Crystal	Space group	Case	Functional	Remark	Result	experiment
silver zinc indium sulfide (AgZn3InS5)	#1	Sb at the S position (Sb_S) (site 2 of 10), 1 in every 20 substituted	vdW-DF2	doubtful: it includes the strain energy of another functional's geometry	substitution energy 2.66 eV	-
Sr2Au4AgZn3	P-4m2	neutral Zn vacancy (4-fold site), 30-atom cell	DFT-PBEsol	-	density of states within about 0.4 eV of the Fermi level 0.383 states/eV per atom	-
YPdBC	P4/nmm	(100) surface, 7.4 Å film	r2SCAN+D3(BJ)	-	density of states within about 0.2 eV of the Fermi level 0.252 states/eV per atom	-
S1 Te3 Zn4	#8	-	DFT-PBEsol	-	lattice constant a 7.231 Å; lattice constant b 4.178 Å; lattice constant c 13.82 Å; density 5.462 g/cm³; mean distance to the nearest neighbour 2.509 Å; mean distance from Te to its 4 nearest neighbours 2.598 Å	-
Hf2Ta3V2C7	R3m	P substituting for C (site 3 of 7), 4.76% P	mBEEF	-	density of states within about 0.4 eV of the Fermi level 0.321 states/eV per atom	-
Ta4MoSe10	Cm	Nb substituting for Ta (site 3 of 4), 1 in 12	rVV10	-	density of states within about 0.4 eV of the Fermi level 0.577 states/eV per atom	-
chalcopyrite ZnGeAs2	#122	Bi at the As position (Bi_As), 1 in every 16 substituted	r2SCAN+rVV10	doubtful: it includes the strain energy of another functional's geometry	substitution energy 1.12 eV	-
molybdenum silicide (MoSi)	#129	neutral antisite Si on the Mo sublattice (Si_Mo), 32-atom host supercell, Mo-rich regime	DFT-PBEsol	-	defect formation energy 2.98 eV	-
ScHfIr2 intermetallic	#123	-	TM	doubtful	density of states within about 0.4 eV of the Fermi level 0.485 states/eV per atom	-
ZrIrPdAl intermetallic	#216	-	DFT (LDA)	doubtful: it includes the strain energy of another functional's geometry	energy of formation -0.84 eV per atom	-
Ti2Ni3Cu3 intermetallic	#155	(10-10)-oriented surface, 7.8 Å thick	hybrid DFT (HSE06)	-	theoretical band gap 0.00 eV	-
Ba2Mg4InGa3 intermetallic	#115	Cd at the Mg position (Cd_Mg) (site 2 of 3), 1 in every 16 substituted	DFT (LDA)	-	density of states within about 0.4 eV of the Fermi level 0.627 states/eV per atom	-
CaMg8Al4 intermetallic	#12	neutral antisite Ca on the Mg sublattice (Ca_Mg) (14-fold site), 26-atom simulation cell	hybrid DFT (HSE06)	-	density of states within about 0.4 eV of the Fermi level 0.353 states/eV per atom	-
NbPd intermetallic	#12	(100)-oriented surface, 13.6 Å thick	DFT (r2SCAN)	-	work function 4.32 eV	-
spinel HgIn2S4	-	-	M05-2X	-	theoretical widest gap near the Fermi level 3.866 eV; theoretical gap between filled and empty levels 3.866 eV	band gap 2.0 eV (spinel, 300 K, direct, optical)
CuAl5 intermetallic	#164	neutral antisite Cu on the Al sublattice (Cu_Al) (site 3 of 3), 24-atom simulation cell	DFT-PBEsol	-	density of states within about 0.4 eV of the Fermi level 0.403 states/eV per atom	-